Calculated properties

zinc monoxide, Te-on-O substitution, total magnetic moment 0 μB for q = +6 and 1 μB for q = +5
functional: HISS + one-dimensional multiphonon theory with HSE06 coupling
remark: the same atoms are lower as another defect; it has rearranged away from the named sites; one charge is never the lowest (negative U); an unsure charge correction; one vibration describes it poorly; from an extrapolated curve; other routes probably dominate; such values missed their lab check badly, and real capture can be far faster
electron trapping cross-section at 300 K, direct multiphonon mechanism, trap charge +6 before capture: 1.2e-16 cm²

elemental silicon, defect pair of B on a lattice site and Fe in an interstitial position, total magnetic moment 4 μB for q = +1 and 3 μB for q = 0
functional: DD-r2SCAN + one-dimensional multiphonon theory with HSE06 coupling
remark: the carrier changes its orbital on the way; such values missed their lab check badly, and real capture can be far faster
direct nonradiative multiphonon hole capture cross section at T = 300 K, initial charge state 0: 6.6e-16 cm²

hexagonal lanthanum sesquioxide [P-3m1, #164], Sb-on-La substitution, overall spin moment 0 μB when the defect charge is +2, 1 μB when it is +1, metastable arrangement when it is +1
functional: HSE06 + one-dimensional multiphonon theory
remark: one charge is never the lowest (negative U); one vibration describes it poorly; from an extrapolated curve; other routes probably dominate; depends on where the coupling is taken; such values missed their lab check badly, and real capture can be far faster
electron trapping cross-section at 300 K, direct multiphonon mechanism, trap charge +2 before capture: 3.5e-15 cm²
electron trapping cross-section at 150 K, direct multiphonon mechanism, trap charge +2 before capture: 5.8e-15 cm²
electron trapping cross-section at 450 K, direct multiphonon mechanism, trap charge +2 before capture: 2.7e-15 cm²
electron capture coefficient C<sub>n</sub> at 300 K by direct multiphonon capture, initial charge state +2: 4e-08 cm³/s
E<sub>σ</sub> for electron capture near 300 K, initial charge state q = +2: -0.02 eV

zinc monoselenide, Ag-on-Zn substitution, total magnetic moment 1 μB for q = 0 and 0 μB for q = -1
functional: DD-r2SCAN + one-dimensional multiphonon theory with HSE06 coupling
remark: from an extrapolated curve; such values missed their lab check badly, and real capture can be far faster
direct nonradiative multiphonon hole capture cross section at T = 300 K, initial charge state -1: 1.6e-16 cm²

indium gallium zinc oxide [P2/m, #10], defect pair of a Sn-on-Ga substitution and a W-on-In substitution, cation-ordered structure, In site coordinated by 6 O, average distance 2.19 Å, total magnetic moment 1 μB for q = +3 and 2 μB for q = +2
functional: r2SCAN + one-dimensional multiphonon theory with HSE06 coupling
remark: the same atoms are lower as another defect; the pair isn't bound at some charges; from an extrapolated curve; other routes probably dominate; such values missed their lab check badly, and real capture can be far faster
electron trapping cross-section at 300 K, direct multiphonon mechanism, trap charge +3 before capture: 1.2e-16 cm²

rutile titanium(IV) oxide [P4<sub>2</sub>/mnm, #136], Tc-on-Ti substitution, total magnetic moment 2 μB for q = +1 and 3 μB for q = 0
functional: HSE06 + one-dimensional multiphonon theory
remark: depends on the cell's size; the host also self-traps holes; from an extrapolated curve; depends on where the coupling is taken; such values missed their lab check badly, and real capture can be far faster
direct nonradiative multiphonon hole capture cross section at T = 300 K, initial charge state 0: 1.5e-19 cm²
direct nonradiative multiphonon hole capture cross section at T = 150 K, initial charge state 0: 1.2e-19 cm²
direct nonradiative multiphonon hole capture cross section at T = 450 K, initial charge state 0: 1.9e-19 cm²
nonradiative hole capture coefficient at 300 K, direct multiphonon emission, for a centre initially in charge state 0: 1.1e-12 cm³/s
activation energy of the hole capture cross section near 300 K for charge state 0: 0.01 eV

beta-Ga2O3 [C2/m], interstitial O, net spin 1 μB at charge +1 and 0 μB at charge 0
functional: HISS + one-dimensional multiphonon theory with HSE06 coupling
remark: the host also self-traps holes; from an extrapolated curve; such values missed their lab check badly, and real capture can be far faster
direct nonradiative multiphonon hole capture cross section at T = 300 K, initial charge state 0: 1.7e-15 cm²

aluminium nitride, As-on-N substitution, total magnetic moment 1 μB for q = +1 and 0 μB for q = 0
functional: DD-r2SCAN + one-dimensional multiphonon theory with HSE06 coupling
remark: from an extrapolated curve; such values missed their lab check badly, and real capture can be far faster
direct nonradiative multiphonon hole capture cross section at T = 300 K, initial charge state 0: 8.4e-17 cm²